Calculated properties

r2SCAN+rVV10 gives ordered CsCeSe0.5S1.5 [P3m1] an in-plane (ab) hole effective mass of 26 m_0. r2SCAN predicts that BaCuTiS3 [Cmcm] has a mh* along a of 2.0 m_0, a hole mass parallel to the c-axis of 4.3 m_0 and a hole effective mass along b of 14 m_0. r2SCAN+rVV10 predicts that InGaSn2S5 [Cmc21] has an In 5s orbital occupancy per atom of 0.9, an occupied In 5s band centre relative to the VBM of -6.81 eV, an In 5p orbital occupancy per atom of 1.5, a Ga 4s orbital occupancy per atom of 1.0, an occupied Ga 4s band centre relative to the VBM of -8.34 eV and a Ga 4p orbital occupancy per atom of 1.7. r2SCAN predicts that WCrRuPt [Pmmm] has a resistivity × MFP, worst axis of 14.8 ×10⁻¹⁶ Ω m².